First-principles data

compound  case  theory  remark  peak absorption cross section at the oxygen K edge (1st peak out of 4) [Mb]  O K-edge absorption cross section at the 2nd of 4 peaks [Mb]  O K-edge XAS peak height (absolute cross section, 3rd of 4 peaks) [Mb]  σ_peak (O K-edge, peak 4 of 4) [Mb]
amorphous InGaZnO₄ with a low mass density of 4.75 g cm⁻³  O atom (neighbours Ga at 1.85 Å (which has 4 O), Zn at 1.99 Å (4 O), In at 2.04 Å (5 O)), defect-free, melt-quenched sample 6, broadened by 1 eV, energy scale aligned to the experimental peak of ZnO  LAK with a full core hole on r²SCAN geometries  not checked against measurements; a learned potential made the glass  1.04  0.72  0.39  0.41